Simulation summary

When Ti3AlN (Pm-3m) (ε_[001] = +1.2%, uniaxial) is calculated with PBEsol (remark: doubtful), the strain energy per atom is 0.036 meV/atom.

When CaMn2P2 (I4/mmm) (biaxial ε_∥ = -0.5%, (001) plane) is calculated with PBEsol, the strain energy per atom is 0.654 meV/atom and the average of the two in-plane principal stresses (tension taken as positive) is -1.328 GPa.

When WFe2Ni (P4/mmm) (biaxial ε_∥ = -1.6%, (001) plane) is calculated with PET-OMat-S (machine-learned potential), the strain energy per atom is 5.955 meV/atom and the average of the two in-plane principal stresses (tension taken as positive) is -5.344 GPa.

When Co2C (Pnnm) (ε_[100] = -0.75%, uniaxial) is calculated with r2SCAN, the strain energy per atom is 0.360 meV/atom and the axial stress under uniaxial loading (tensile positive) is -1.703 GPa.

We ran r2SCAN on ZnS (P6_3mc) (ε_[11-20] = +1.2%, uniaxial) and found that its strain energy per atom is 0.815 meV/atom and its axial stress under uniaxial loading (tensile positive) is 1.231 GPa.

We ran MACE-MPA-0 (machine-learned potential) on ScFe5 (P6/mmm) (+3% shear strain between [1-100] and [11-20]) and found that its strain energy per atom is 2.909 meV/atom and its shear stress σ_s is 2.287 GPa.

We ran PET-OMat-S (machine-learned potential) on RuCoNiCu2Al5 (Amm2) (-3.6% uniaxial strain along [001], other dimensions held) and found that its strain energy per atom is 15.08 meV/atom and its axial stress under uniaxial loading (tensile positive) is -10.96 GPa.

When MnCo4In3 (R-3m) (biaxial ε_∥ = +1%, (0001) plane) is calculated with r2SCAN (remark: doubtful), the strain energy per atom is 2.639 meV/atom and the average of the two in-plane principal stresses (tension taken as positive) is 2.680 GPa.

We ran PET-OMat-S (machine-learned potential) on TiCo4Al3 (P4/mmm) (biaxially strained by +2.4% in the (110) plane, cell otherwise fixed) and found that its strain energy per atom is 16.18 meV/atom and its average of the two in-plane principal stresses (tension taken as positive) is 8.467 GPa.

When Nb7Ru (Im-3m) (ε_[001] = +3%, uniaxial) is calculated with GFN1-xTB (tight binding), the strain energy per atom is 5.688 meV/atom and the axial stress under uniaxial loading (tensile positive) is 3.190 GPa.

We ran MACE-MPA-0 (machine-learned potential) on WRuCu (I4mm) (biaxially strained by +2% in the (110) plane, cell otherwise fixed) and found that its strain energy per atom is 19.46 meV/atom and its average of the two in-plane principal stresses (tension taken as positive) is 10.54 GPa.

We ran SevenNet-l3i5 (machine-learned potential) on PtNi4Al5 (P4/m) (-3% biaxial strain in the (001) plane) and found that its strain energy per atom is 2.705 meV/atom and its average of the two in-plane principal stresses (tension taken as positive) is -0.970 GPa.

When Cd6S2Se3Te (Cm) (biaxially strained by +1.6% in the (001) plane, cell otherwise fixed) is calculated with r2SCAN, the strain energy per atom is 4.959 meV/atom and the average of the two in-plane principal stresses (tension taken as positive) is 1.680 GPa.

We ran PET-OMAD-S (machine-learned potential) on Ba2Au2Zn (C2/m) (biaxial ε_∥ = +1.6%, (001) plane) and found that its strain energy per atom is 2.482 meV/atom and its average of the two in-plane principal stresses (tension taken as positive) is 0.835 GPa.

When ScCr2Ge2 (I4/mmm) (-1.5% biaxial strain in the (001) plane, other dimensions held) is calculated with PET-OMat-S (machine-learned potential), the strain energy per atom is 5.756 meV/atom and the average of the two in-plane principal stresses (tension taken as positive) is -3.890 GPa.

When a sheet of WS2 (+1% biaxial strain in its plane) is calculated with PET-OMat-S (machine-learned potential), the strain energy per atom is 2.996 meV/atom and the average in-plane stress σ_2D (+ tensile, − compressive) is 1.613 N/m.

We ran PBEsol on Na2O (Fd-3m) (biaxial ε_∥ = +1%, (111) plane) and found that its strain energy per atom is 0.487 meV/atom and its average of the two in-plane principal stresses (tension taken as positive) is 0.192 GPa.

When PdCo2Pt5Ni2 (P2/m) (ε_[100] = +1%, uniaxial) is calculated with EAM (force field), the strain energy per atom is 0.755 meV/atom and the axial stress under uniaxial loading (tensile positive) is 1.830 GPa.

We ran PBEsol on ordered In0.875Ga0.125Sb (P-4m2) (ε_[110] = +0.8%, uniaxial) and found that its strain energy per atom is 0.199 meV/atom and its axial stress under uniaxial loading (tensile positive) is 0.272 GPa.

When La5AgS8 (I-4) (biaxial ε_∥ = +1.6%, (100) plane) is calculated with MACE-MPA-0 (machine-learned potential), the strain energy per atom is 3.571 meV/atom and the average of the two in-plane principal stresses (tension taken as positive) is 1.342 GPa.

When BaAl2O4 (P6_322) ([0001] axis strained by +2.4%, remaining dimensions unchanged) is calculated with rigid-ion Morse (force field), the strain energy per atom is 4.999 meV/atom and the axial stress under uniaxial loading (tensile positive) is 4.450 GPa.

We ran SevenNet-0 (machine-learned potential) on MAX-phase Zr2InN (biaxial ε_∥ = -1.6%, (0001) plane) and found that its strain energy per atom is 3.037 meV/atom and its average of the two in-plane principal stresses (tension taken as positive) is -1.737 GPa.

When Sc5Pt4Li (P4/mmm) (-2.4% biaxial strain in the (001) plane) is calculated with r2SCAN (remark: doubtful), the strain energy per atom is 11.97 meV/atom.

We ran PET-OMAD-S (machine-learned potential) on Sr4Pd8Bi3Sb (Fmm2) (biaxial ε_∥ = +3%, (010) plane) and found that its strain energy per atom is 12.56 meV/atom and its average of the two in-plane principal stresses (tension taken as positive) is 2.776 GPa.